DFT results

Q: What does r²SCAN give for Na3Pb2NpS6 in C2/m?
A: The E_form is -1.2 eV atom⁻¹.